DFT results

Q: What does HSE06 on r2SCAN geometries give for an In atom (neighbours O at 2.09, 2.12, 2.20, 2.20, 2.27 and 2.29 Å; nearest metal Ga at 3.05 Å; 3.47 Å from the defect) at an O vacancy holding one H (charge 0; as H on metal; the missing O was bonded to 1 In, 1 Ga and 2 Zn; nearest metals Ga at 1.9 Å, Zn at 2.4 Å, Zn at 2.5 Å, In at 2.9 Å and Ga at 3.4 Å) in amorphous InGaZnO4 generated with a cooling rate of 270 K/ps (remark: a learned potential made the glass; this form is never the stable one in HSE06)?
A: The s-orbital spin population in the atom's PAW sphere is 0.003 electrons, the n_p↑ − n_p↓ within the atomic PAW sphere is 0.003 electrons and the d-orbital spin population in the atom's PAW sphere is 0.001 electrons.

Q: What does HSE06 ΔSCF on r2SCAN+rVV10 geometries give for an O atom (in a molecule with no bond to the surface; bonded to H and C; accepting an H bond from O, donating an H bond to O) of intact adsorbed iPrOH on α-cristobalite SiO2(101) surface with 2.4 OSi(CH3)3 and 2.4 OH groups per nm² (coverage = 0.61/nm2) (remark: not checked against measurements; one of several forms of this termination)?
A: The core-level O 1s binding-energy shift (relative to O bonded to H and C in gaseous iPrOH) is -1.05 eV.